Calculated properties

1. NS2 (P4_2nm), P = 8 GPa: r2SCAN+D3(BJ) change in volume -21.74 %
2. intermetallic Co5Pd3 (R3m), P = 10 GPa: r2SCAN change in volume -4.645 %
3. Pt2Ge3Se5 (R-3m), P = 3 GPa: r2SCAN change in volume -3.246 %
4. In5Ga2As2Sb5 (R3m), P = 1 GPa: r2SCAN change in volume -1.932 %
5. PbSi5Ge6 (P3m1), P = 1.5 GPa: r2SCAN change in volume -1.942 %
6. intermetallic Sc4ZrFe5 (P4/mmm), P = 2 GPa: r2SCAN (remark: doubtful: the cell's symmetry or starting geometry may have kept it from a lower structure) change in volume -3.132 %
7. Ge3Si2C (P3m1), P = 8 GPa: r2SCAN change in volume -7.068 %
8. BaAl2Ga2O7 (barium aluminum gallium oxide) (P6_3/m), P = 1.5 GPa: HSE06 change in volume -0.917 %
9. GeBi2Se2Te2 (R-3m), P = 2 GPa: r2SCAN change in volume -4.368 %
10. VWS3Se (P3m1), P = 8 GPa: r2SCAN+D3(BJ) change in volume -10.76 %
11. reidite (zirconium(IV) silicate), P = 12 GPa: HSE06 change in volume -4.280 %
12. Au2Pb5 (R-3m), at 1 GPa: r2SCAN change in volume -1.819 %
13. intermetallic MgSnBi2 (I-42d), P = 1.5 GPa: r2SCAN change in volume -3.918 %
14. MoW2Se3Te3 (P3m1), P = 4 GPa: r2SCAN+rVV10 change in volume -7.349 %
15. ordered BaIn2.5Al1.5 (P-4m2), P = 2 GPa: r2SCAN change in volume -3.888 %
16. Cd3Be5S4Se4 (P3m1), P = 8 GPa: HSE06 change in volume -9.364 %